DFT results

| Formula | Case | Functional | Remark | ⁷³Ge Fermi contact hyperfine interaction [MHz] | Anisotropic ⁷³Ge hyperfine coupling constant b (A∥ = a + 2b) [MHz] |
|---|---|---|---|---|---|
| diamond-cubic germanium | substitutional Ga complexed with substitutional S, at the measured lattice, charge 0, spin 1/2, about C3v symmetry, nucleus: Ge with 4 Ge at 2.45 Å, 7.94 Å from the atom with the most spin, mean of 6 alike | HSE06 | the cell is far too small for this state; sensitive to the k-mesh; the isotropic part lacks core polarization | -12.2 | -0.24 |